When Ge2WZr2 (No. 127) is calculated with r²SCAN, the enthalpy of formation is -0.65 eV per atom.

We ran r2SCAN+rVV10 on InGa2Se2S (Cm) and found that its theoretical density is 4.88 g cm⁻³, its energy relative to competing phases is 22 meV/atom and its cohesion energy is 3.55 eV per atom.

When NaSe2Sm (No. 166) is calculated with r2SCAN+rVV10, the CBM effective mass is 0.49 m0.

In the lab, BiFeO3 (perovskite) shows a saturation moment per atom of 0.01 μB (in a saturating field, 5 K, weak ferromagnetism of canted antiferromagnet, epitaxial film, SQUID magnetometry). We ran r2SCAN+U on rhombohedral BiFeO3 (No. 161) and found that its magnetic moment is 0.00 Bohr magnetons per atom.

When BaSSe (No. 9) is calculated with vdW-DF-cx, the theoretical density is 4.53 g cm⁻³.

When ZnBr2 (I-42d) (temperature: 300) is calculated with Boltzmann equation in PET-MAD, on a structure that the potential relaxed and DFT didn't, the directionally averaged lattice contribution to the thermal conductivity at 300 K (MLFF + BTE) is 0.95 W/m·K, the lattice thermal conductivity along the most conductive direction at 300 K from the Boltzmann transport equation with a machine-learned potential is 1.19 W/m·K, the phonon thermal conductivity κph in the direction where it is lowest, from the Boltzmann equation with an ML potential at 300 K is 0.83 W/m·K, the max/min LTC anisotropy at 300 K (MLIP-BTE) is 1.43, the Tr(κL)/3 of the isotope-pure crystal at 300 K from the phonon Boltzmann equation with an ML interatomic potential is 0.96 W/m·K and the mode-averaged relative phonon linewidth ⟨Γ/ω⟩ (MLFF + BTE, 300 K) is 2.7 %.

When NaSe2Tl (No. 141) is calculated with r²SCAN, the optical dielectric constant is 9.77, the wavenumber of the softest optical phonon is -49 1/cm, the maximum phonon frequency ω_max at Γ (with NAC) is 216 1/cm, the average Born effective charge of Tl is 4.31 e and the largest principal refractive index is 3.15.

We ran r²SCAN on AgBiLi2 (No. 225) and found that its theoretical density is 7.34 g cm⁻³, its energy relative to competing phases is 60 meV/atom, its cohesion energy is 2.44 eV per atom and its DOS(EF) is 0.32 per eV per atom.